{"compound": "H_i in a-In-Ga-O (In:Ga = 1:1)", "system": "180-atom sample no. 4", "method": "DD-PBE0 + transition-state theory with r2SCAN prefactors", "remark": "a learned potential made the glass; the activation energy is too high, to judge by measurements", "log10 of the defect diffusion coefficient in cm²/s for charge state +1 at 100 °C": -18.3, "log10 of the defect diffusion coefficient in cm²/s for charge state +1 at 200 °C": -14.6, "log10 of the defect diffusion coefficient in cm²/s for charge state +1 at 300 °C": -12.3}
{"compound": "interstitial H in amorphous Ga-Zn oxide (Ga:Zn = 1:2)", "system": "mean over samples", "method": "HSE06 + transition-state theory with r2SCAN prefactors", "remark": "a learned potential made the glass; the activation energy is too high, to judge by measurements", "log10 of the defect diffusion coefficient in cm²/s for charge state +1 at 100 °C": -18.8, "log10 of the defect diffusion coefficient in cm²/s for charge state +1 at 200 °C": -15.2}
{"compound": "H_i in a-In-Ga-Zn-O (In:Ga:Zn = 2:1:1)", "system": "mean over samples", "method": "DD-PBE0 + transition-state theory with r2SCAN prefactors", "remark": "a learned potential made the glass; the activation energy is too high, to judge by measurements", "log10 of the defect diffusion coefficient in cm²/s at 100 °C, with the Fermi level at the CBM and trapping at charge -1": -18.3, "log10 of the defect diffusion coefficient in cm²/s at 200 °C, with the Fermi level at the CBM and trapping at charge -1": -14.7}
{"compound": "H_i in a-In-Ga-Sn-O (In:Ga:Sn = 4:1:1)", "system": "155-atom sample no. 2", "method": "DD-PBE0 + transition-state theory with r2SCAN prefactors", "remark": "a learned potential made the glass; the activation energy is too high, to judge by measurements on In-Ga-Zn oxides", "log10 of the defect diffusion coefficient in cm²/s for charge state +1 at 100 °C": -17.4, "log10 of the defect diffusion coefficient in cm²/s for charge state +1 at 200 °C": -14.1, "log10 of the defect diffusion coefficient in cm²/s for charge state +1 at 300 °C": -12.0, "log10 of the defect diffusion coefficient in cm²/s for charge state +1 at 400 °C": -10.6}
{"compound": "H_i in a-Ga-Zn-O (Ga:Zn = 5:1)", "system": "174-atom sample no. 6", "method": "r2SCAN + transition-state theory", "remark": "a learned potential made the glass; the activation energy is too high, to judge by measurements", "log10 of the defect diffusion coefficient in cm²/s for charge state +1 at 100 °C": -23.3}
{"compound": "H_i in a-In-Sn-O (In:Sn = 5:1)", "system": "155-atom sample no. 3", "method": "HSE06 (relaxed in HSE06) + transition-state theory with r2SCAN prefactors", "remark": "a learned potential made the glass; the activation energy is too high, to judge by measurements on In-Ga-Zn oxides", "log10 of the defect diffusion coefficient in cm²/s for charge state +1 at 100 °C": -18.9, "log10 of the defect diffusion coefficient in cm²/s for charge state +1 at 200 °C": -15.0, "log10 of the defect diffusion coefficient in cm²/s for charge state +1 at 300 °C": -12.5, "log10 of the defect diffusion coefficient in cm²/s for charge state +1 at 400 °C": -10.8}
{"compound": "interstitial H in amorphous In-Ga-Zn oxide (In:Ga:Zn = 3:1:1)", "system": "168-atom sample no. 2", "method": "r2SCAN + transition-state theory", "remark": "a learned potential made the glass; the activation energy is too high, to judge by measurements", "log10 of the defect diffusion coefficient in cm²/s for charge state +1 at 100 °C": -17.5, "log10 of the defect diffusion coefficient in cm²/s for charge state +1 at 200 °C": -14.0, "log10 of the defect diffusion coefficient in cm²/s for charge state +1 at 300 °C": -11.9, "log10 of the defect diffusion coefficient in cm²/s for charge state +1 at 400 °C": -10.4}
{"compound": "H_i in a-In-W-Zn-O (In:W:Zn = 3:1:2)", "system": "155-atom sample no. 5", "method": "HISS + transition-state theory with r2SCAN prefactors", "remark": "a learned potential made the glass; the activation energy is too high, to judge by measurements on In-Ga-Zn oxides", "log10 of the defect diffusion coefficient in cm²/s at 100 °C, with the Fermi level at the CBM and trapping at charge -1": -41.6, "log10 of the defect diffusion coefficient in cm²/s at 200 °C, with the Fermi level at the CBM and trapping at charge -1": -33.0, "log10 of the defect diffusion coefficient in cm²/s at 300 °C, with the Fermi level at the CBM and trapping at charge -1": -27.4, "log10 of the defect diffusion coefficient in cm²/s at 400 °C, with the Fermi level at the CBM and trapping at charge -1": -23.4}
{"compound": "H_i in a-In-Zn-O (In:Zn = 2:1)", "system": "mean over samples", "method": "r2SCAN + transition-state theory", "remark": "a learned potential made the glass; the activation energy is too high, to judge by measurements", "log10 of the defect diffusion coefficient in cm²/s for charge state +1 at 100 °C": -18.0, "log10 of the defect diffusion coefficient in cm²/s for charge state +1 at 200 °C": -14.5, "log10 of the defect diffusion coefficient in cm²/s for charge state +1 at 300 °C": -12.2, "log10 of the defect diffusion coefficient in cm²/s for charge state +1 at 400 °C": -10.6}
{"compound": "interstitially incorporated H in amorphous In–Ga–Sn–Zn–O (atomic ratio In:Ga:Sn:Zn = 2:1:1:2)", "system": "145-atom sample no. 3", "method": "HISS + transition-state theory with r2SCAN prefactors", "remark": "a learned potential made the glass; the activation energy is too high, to judge by measurements on In-Ga-Zn oxides", "log10 of the defect diffusion coefficient in cm²/s for charge state +1 at 100 °C": -16.0, "log10 of the defect diffusion coefficient in cm²/s for charge state +1 at 200 °C": -12.9, "log10 of the defect diffusion coefficient in cm²/s for charge state +1 at 300 °C": -11.0, "log10 of the defect diffusion coefficient in cm²/s for charge state +1 at 400 °C": -9.6}